Simulation summary

r²SCAN predicts that cleavage along the (311) plane of cubic C (Fd-3m) (cleaved between atomic layers spaced 0.80 Å apart) has an energy per unit area to pull the two half-crystals rigidly apart by 1.05 Å of 13.696 J m-2, an energy per unit area to pull the two half-crystals rigidly apart by 1.4 Å of 15.329 J m-2, an energy per unit area to pull the two half-crystals rigidly apart by 1.9 Å of 15.689 J m-2, an energy per unit area to pull the two half-crystals rigidly apart by 2.6 Å of 15.659 J m-2, an energy per unit area to pull the two half-crystals rigidly apart by 3.6 Å of 15.688 J m-2 and a rigid separation energy in the large-separation limit of 15.690 J m-2.